{"compound": "Ta–O bond cleavage in TaO(OH)₂-OTaO(OH)₂ (a cluster model of Ta₂O₅) by HF together with H₃O⁺ in aqueous solution", "system": "3 extra explicit H2O, [preassociated etchant] = 1 M, via initial coordination of the entering group to the metal", "method": "ωB97M-V/SMD//B3LYP-D4", "remark": "this method missed its lab check; the metal has fewer neighbors than in many solids, so may react far more easily than its film; the metal may hold too few waters; ωB97M-V's barriers on metals are below measured ones; forms with a further bridge, which can be much lower, were left out", "Gibbs energy barrier at 25 °C (largest rise from the reactants or any minimum reached first) [kJ/mol]": 70.9, "log10 of the Eyring rate per bond in s⁻¹ (25 °C, 1 mol/L of preassociated etchant)": 0.4}
{"compound": "amorphous InGaZnO4 (cooled at 3 K/ps)", "system": "O atom (bonded to 3 In and 1 Zn; 2.67 Å from the defect) at interstitial H (charge -1; as H on metal; nearest metals In at 1.8 Å, Zn at 1.9 Å, Zn at 2.1 Å, Zn at 2.3 Å and In at 3.2 Å)", "method": "HSE06 on r2SCAN geometries", "remark": "such values missed their lab check; a learned potential made the glass; usually not the lowest form at this charge; includes a lasting rearrangement of the glass", "quadrupole coupling C_Q of ¹⁷O [MHz]": 2.27}
{"compound": "the gas-phase dissociative ionization e⁻ + RuCp(SiH3)(CO) → RuCp(SiH3)⁺ (rearranged) + CO + 2 e⁻", "method": "PBE0-D3(BJ)//ωB97X-D3(BJ)", "remark": "not checked against measurements", "thermochemical threshold energy at 0 K [eV]": 9.34}
{"compound": "zinc-blende gallium arsenide", "system": "P_Ga, defect charge +1, spin moment 1 μB, 1×10²⁰ defects per cm³, phonon-electron scattering not included", "method": "r2SCAN + T-matrix and Boltzmann transport", "remark": "this method missed its lab check on dopants that give free carriers; leaves out scattering by the defect's spin or reorientation", "mean phonon-defect scattering rate from the mass change alone (0.5 THz) [ns⁻¹]": 0.0033, "mean phonon-defect scattering rate from the mass change alone (1 THz) [ns⁻¹]": 0.061, "mean phonon-defect scattering rate from the mass change alone (1.5 THz) [ns⁻¹]": 0.41, "mean phonon-defect scattering rate from the mass change alone (2 THz) [ns⁻¹]": 2.6, "mean phonon-defect scattering rate from the mass change alone (3 THz) [ns⁻¹]": 18, "mean phonon-defect scattering rate from the mass change alone (4 THz) [ns⁻¹]": 3.4}
{"compound": "cubic diamond (carbon)", "system": "Cu_C, energetically preferred configuration in each charge state", "method": "r2SCAN", "lowest principal value of the elastic dipole (positive if it expands the crystal) (charge -2, Fermi level at the valence band top) [eV]": 19.4, "middle principal value of the elastic dipole (positive if it expands the crystal) (charge -2, Fermi level at the valence band top) [eV]": 31.7, "highest principal value of the elastic dipole (positive if it expands the crystal) (charge -2, Fermi level at the valence band top) [eV]": 31.7}
{"compound": "pair of neutral Co and Rh atoms in vacuum", "system": "lowest-energy electronic solution found", "method": "scalar-relativistic r2SCAN", "highest occupied orbital energy (0.3 Å apart) [eV]": -4.70, "highest occupied orbital energy (0.35 Å apart) [eV]": -4.24, "highest occupied orbital energy (0.4 Å apart) [eV]": -4.84, "highest occupied orbital energy (0.45 Å apart) [eV]": -4.71, "highest occupied orbital energy (0.5 Å apart) [eV]": -4.10, "highest occupied orbital energy (0.6 Å apart) [eV]": -4.53}
{"compound": "reaction 2 Ni(acac)2(g) + SiCl4(g) + 4 H2(g) → Ni2Si(s) + 4 CH3C(O)CHCCH2(g) + 4 HCl(g) + 4 H2O(g)", "system": "acac: acetylacetonate", "method": "ωB97M-V with measured sublimation enthalpies and rev-vdW-DF2's formation energy of the solid", "remark": "this method missed its lab check", "reaction enthalpy at 298 K [eV]": 7.23}
{"compound": "gas-phase dissociation ZnMe(iPr) → ZnMe + iPr", "method": "B2GP-PLYP-D3(BJ)//ωB97X-D3(BJ)", "remark": "not checked against measurements", "bond dissociation energy at 0 K [eV]": 2.61}
{"compound": "clean W(110)", "system": "N atom (in C4H12N2Sn; bonded to 2 C and Sn) of reacted Sn(NMe2)4 (split into C4H12N2Sn (on W) and 2 × C2H6N (on W)), areal coverage of 0.88 per square nanometer", "method": "RPBE ΔSCF on r2SCAN+rVV10 geometries", "remark": "its lab check passed, but had no case like this; other products may be lower; the hole is probably overscreened in this small cell; a charge-transfer final state, so the main line may lie higher", "core-level N 1s binding energy (from the Fermi level, calibrated to one measured line) [eV]": 397.92}
{"compound": "the gas-phase dissociative ionization e⁻ + NHMe → NMe + H⁺ + 2 e⁻", "system": "parent molecule: methylaminyl radical", "method": "r2SCAN-D4//ωB97X-D3(BJ)", "remark": "not checked against measurements", "thermochemical threshold energy at 0 K [eV]": 17.11}
{"compound": "e + AlF₃(C₂H₄) → F + AlF₂(C₂H₄)+ + 2e (dissociative ionization, gas phase)", "method": "ωB97M-V//ωB97X-D3(BJ)", "remark": "not checked against measurements", "thermochemical threshold energy at 0 K [eV]": 13.59}
{"compound": "NbCl₅ bound to hydroxylated α-Al₂O₃(0001), areal density of bridging OH 15.3/nm²", "system": "undissociated, 0.73 molecules/nm²", "method": "r2SCAN+rVV10", "remark": "a bond of the surface opens", "shortest bond from adsorbate Nb to surface O [Å]": 2.05, "shortest hydrogen bond (O-H···Cl, from the surface's H to the acceptor) [Å]": 2.13, "largest change in Nb-Cl bond length on adsorption [Å]": 0.093}
{"compound": "*AlCl₃ → *AlCl₂ + *Cl over Rh(111)", "method": "harmonic transition-state theory on rev-vdW-DF2", "remark": "this method missed its lab check on barriers", "log10 of the forward rate constant in s⁻¹ (200 °C)": 11.5, "log10 of the forward rate constant in s⁻¹ (300 °C)": 11.7, "log10 of the forward rate constant in s⁻¹ (400 °C)": 11.8, "log10 of the backward rate constant in s⁻¹ (300 °C, per site at unit coverages)": 9.6, "log10 of the reaction probability per collision from the gas (300 °C)": 0.0}
{"compound": "polar orthorhombic ZrO₂ with Ce substituting for 12.5% of the cations", "system": "zero pressure, single Zr₂₈Ce₄O₆₄ SQS realization, uniform (no nucleation or domain walls) switching through the tetragonal phase", "method": "r2SCAN+rVV10", "remark": "this method missed its lab check; real films switch at far lower fields", "intrinsic coercive field from the path's steepest slope (forward) [MV/cm]": 7.2, "intrinsic coercive field from the path's steepest slope (backward) [MV/cm]": 6.6}
{"compound": "the reaction Al(CH3)2I* → Al(CH3)2* + I* on Al-terminated γ-TiAl(110)", "method": "harmonic transition-state theory on RPBE//rev-vdW-DF2", "remark": "no saddle, as the path falls straight to the products; a reactant or product has no intact minimum; further bonds break past the saddle", "log10 of the backward rate constant in s⁻¹ (300 °C, per site at unit coverages)": 11.6}
{"compound": "SiO₂ (amorphous, free surface OH: 1.4 nm⁻²)", "system": "etch step (*O)3SiF + HF(g) + H2O(g) → (*O)2SiF2 + *OH + H2O(g) (HF breaking the Si-O back bond, with H2O as the proton's relay), Si center, neighbors before reaction F (1.58 Å), O (1.62 Å), O (1.64 Å) and O (1.66 Å), scission of the 1.66 Å bond, 1.45 nm² cell", "method": "rev-vdW-DF2//r2SCAN+rVV10", "remark": "r2SCAN+rVV10 missed its lab check on barriers; one patch of a glass that a learned potential made; one site of one small amorphous model; the surface is metastable, as it has a lower form", "transition-state energy (relative to the separated reactants) [eV]": -0.67, "reverse barrier (from the adsorbed products) [eV]": 1.45}